Simulation summary

According to HISS+SOC, Pb₅SrTe₆ (space group C2/m) has a calculated band gap of 0.73 eV.
According to HSE06, Cu2ZnPbSe4 (space group I-42m) has a calculated band gap of 0.00 eV.
According to PBEsol+DMFT, CrF₅Rb₂ (space group P4/mmm) ((001) in-plane biaxial strain of +4.5%) has a calculated band gap of 4.17 eV.
According to HSE12s, molybdenum triboride (space group R3̄m) ((0001) in-plane biaxial strain of +2.4%) has a calculated band gap of 0.00 eV.